Calculated properties

Calculations on Al2Ti [Cmmm] (with lattice parameters ordered a < b) with RPBE (remark: not checked against measurements) yield a Fermi surface area summed over both spins of 15.8 Å⁻², a mean Fermi velocity of 4.38 ×10⁵ m/s and a density of states at the Fermi level of 0.426 states/(eV atom).
Calculations on RhPb [P6/mmm] with PBEsol (remark: not checked against measurements; the lattice has imaginary phonons at 295 K in one or more functionals) yield a Fermi surface area summed over both spins of 20.0 Å⁻², a mean Fermi velocity of 7.99 ×10⁵ m/s and a density of states at the Fermi level of 0.338 states/(eV atom).
Calculations on Pd2In3 [P-3m1] with r2SCAN with spin–orbit coupling (remark: not checked against measurements) yield a Fermi surface area summed over both spins of 20.6 Å⁻², a mean Fermi velocity of 10.1 ×10⁵ m/s and a density of states at the Fermi level of 0.268 states/(eV atom).
Calculations on MnP-type NiSi [Pnma] with r2SCAN (remark: not checked against measurements) yield a Fermi surface area summed over both spins of 24.4 Å⁻², a mean Fermi velocity of 7.55 ×10⁵ m/s and a density of states at the Fermi level of 0.248 states/(eV atom).
With r2SCAN, we obtain for rock-salt zirconium mononitride [Fm-3m] (remark: not checked against measurements) a Fermi surface area summed over both spins of 45.7 Å⁻², a mean Fermi velocity of 10.8 ×10⁵ m/s and a density of states at the Fermi level of 0.324 states/(eV atom).
Calculations on Al3Ni [Pnma] with HSE06 (remark: not checked against measurements) yield a Fermi surface area summed over both spins of 20.2 Å⁻², a mean Fermi velocity of 8.75 ×10⁵ m/s and a density of states at the Fermi level of 0.240 states/(eV atom).
With r2SCAN, we obtain for D022 HfGa3 (remark: not checked against measurements) a Fermi surface area summed over both spins of 20.3 Å⁻², a mean Fermi velocity of 9.46 ×10⁵ m/s and a density of states at the Fermi level of 0.237 states/(eV atom).
Calculations on FeB-type HfSi [Pnma] with r2SCAN with spin–orbit coupling (remark: not checked against measurements) yield a Fermi surface area summed over both spins of 7.61 Å⁻², a mean Fermi velocity of 4.94 ×10⁵ m/s and a density of states at the Fermi level of 0.172 states/(eV atom).